First-principles data

We ran HSE06 ΔSCF on r2SCAN geometries on an O atom (neighbours Ga at 1.99 Å (which has 5 O), In at 2.01 Å (4 O), Zn at 2.02 Å (4 O); 2.78 Å from the defect) at interstitial H (charge -1; as H on metal; nearest metals Zn at 1.6 Å, In at 2.5 Å, Zn at 2.7 Å, Zn at 3.0 Å and In at 3.1 Å) in InGaZnO4 in a low-density amorphous state at 4.75 g/cm³ (remark: not checked against measurements; a learned potential made the glass; usually not the lowest form at this charge; includes a lasting rearrangement of the glass; without the cell's charged background, about 0.2 eV higher per unit of positive charge) and found that its XPS chemical shift ΔEb of the O 1s level relative to its mean in the defect-free film is -1.07 eV.